According to r²SCAN+rVV10, a Si atom (bonded to 3 Cl and Si, and to N of the surface) of intact adsorbed Si2Cl6 on amorphous Si3N4 with 4.3 NH2 and 4.3 NH per nm² (coverage 0.86 per nm²) (remark: one small patch, and a learned potential made the glass; the surface is metastable, as it has a lower form) has a min. Si-Cl bond distance of 2.06 Å, a Si-Cl bond length (max) of 2.25 Å, a Si-Si bond distance of 2.36 Å, a r(Si_ads–N_surf) of 1.87 Å and a z coordinate relative to the highest non-hydrogen atom of the slab without adsorbate of 1.5 Å.

At the r²SCAN+rVV10 level, a Si atom (in Cl4Si2; bonded to 2 Cl and Si, and to 2 Ru of the surface) of reacted Si2Cl6 (split into Cl4Si2 (on O and Ru) and 2 × Cl (on Ru)) on Ru(0001), with a quarter layer of O in hcp hollows (2×2) (coverage 0.99 per nm²) (remark: other products may be lower) shows a min. Si-Cl bond distance of 2.07 Å, a Si-Cl bond length (max) of 2.21 Å, a Si-Si bond distance of 2.35 Å, a shortest Si–Ru_surf bond distance of 2.36 Å, a Si-Ru bond length to surface (max) of 2.67 Å and a z coordinate relative to the highest non-hydrogen atom of the slab without adsorbate of 1.0 Å.

At the r²SCAN+rVV10 level, a Si atom (in Cl3Si; bonded to 3 Cl, and to Ir of the surface) of reacted Si2Cl6 (split into Cl2Si (on Ir), Cl3Si (on Ir) and Cl (on Ir)) on clean Ir(111) (adsorbed at a surface density of 0.98 × 10¹⁴ per cm²) (remark: other products may be lower) shows a min. Si-Cl bond distance of 2.06 Å, a Si-Cl bond length (max) of 2.17 Å, a r(Si_ads–Ir_surf) of 2.27 Å and a z coordinate relative to the highest non-hydrogen atom of the slab without adsorbate of 2.3 Å.

According to r²SCAN+rVV10, a Si atom (in Cl4Si2; bonded to 2 Cl and Si, and to Si of the surface) of reacted Si2Cl6 (split into Cl4Si2 (on Ni and Si) and 2 × Cl (on Si)) on bare NiSi (010) substrate (Pnma axes, b < a, c) (adsorbed at a surface density of 0.89 × 10¹⁴ per cm²) (remark: the thin slab distorts; the surface is metastable, as it has a lower form; other products may be lower) has a min. Si-Cl bond distance of 2.05 Å, a Si-Cl bond length (max) of 2.27 Å, a Si-Si bond distance of 2.37 Å, a d(Si_ads–Si_surf) of 2.36 Å and a z coordinate relative to the highest non-hydrogen atom of the slab without adsorbate of 2.1 Å.

According to r²SCAN+rVV10, a Si atom (bonded to 2 Cl, and to O of the surface) of intact adsorbed SiCl2 on hydroxylated α-Al$_{2}$O$_{3}$(0001) surface with 15.3 bridging OH groups per nm² (adsorbed at a surface density of 0.73 × 10¹⁴ per cm²) has a min. Si-Cl bond distance of 2.17 Å, a Si-Cl bond length (max) of 2.18 Å, a r(Si_ads–O_surf) of 1.80 Å and a z coordinate relative to the highest non-hydrogen atom of the slab without adsorbate of 2.0 Å.

At the r²SCAN+rVV10 level, a Si atom (in Cl2Si; bonded to 2 Cl, and to 2 Co of the surface) of reacted SiCl4 (split into Cl2Si (on Co) and 2 × Cl (on Co)) on bare Co(0001) (coverage 1.19 per nm²) (remark: other products may be lower) shows a min. Si-Cl bond distance of 2.06 Å, a Si-Cl bond length (max) of 2.09 Å, a shortest Si–Co_surf bond distance of 2.14 Å, a Si-Co bond length to surface (max) of 2.35 Å and a z coordinate relative to the highest non-hydrogen atom of the slab without adsorbate of 1.9 Å.

According to r²SCAN+rVV10, a Si atom (in Cl3Si; bonded to 3 Cl, and to 2 O of the surface) of the adsorbed product of the step O-H* + SiCl4 → O-SiCl3* + HCl on hydroxylated monoclinic HfO2(-111), with 2.3 terminal OH and 2.3 bridging OH per nm² (coverage 0.76 per nm²) (remark: the product may have lower forms) has a min. Si-Cl bond distance of 2.12 Å, a Si-Cl bond length (max) of 2.19 Å, a shortest Si–O_surf bond distance of 1.63 Å, a Si-O bond length to surface (max) of 1.80 Å and a z coordinate relative to the highest non-hydrogen atom of the slab without adsorbate of 0.6 Å.

At the r²SCAN+rVV10 level, a Si atom (in Cl3Si; bonded to 3 Cl, and to N of the surface) of reacted SiCl4 (split into Cl3Si (on Al and N) and Cl (on Al)) on clean (10$\bar{1}$0) surface of AlN (adsorbed at a surface density of 1.08 × 10¹⁴ per cm²) (remark: other products may be lower) shows a min. Si-Cl bond distance of 2.03 Å, a Si-Cl bond length (max) of 2.20 Å, a r(Si_ads–N_surf) of 1.71 Å and a z coordinate relative to the highest non-hydrogen atom of the slab without adsorbate of 1.9 Å.